* Be3V [Pm-3m, cubic]: r2SCAN rigidity modulus 125 GPa, modulus of elasticity in tension 295 GPa